{"compound": "C8H7CoN3OS2", "space_group": "#2", "method": "r2SCAN+rVV10 shifted to the HSE06 gap", "refractive index for 589 nm light polarised at an angle of 55° to the a-axis": 1.72, "index of refraction at 589 nm for light polarized 17° from the c-axis": 1.81, "n(589 nm) at 45° from the b axis": 2.08}
{"compound": "LiLuP2S6", "space_group": "C2/c", "method": "r2SCAN+rVV10 shifted to the HSE06 gap", "index of refraction at 589 nm for light polarized 38° from the c-axis": 2.27, "refractive index for 589 nm light polarised at an angle of 42° to the a-axis": 2.36, "RI at 589 nm (along b)": 2.43}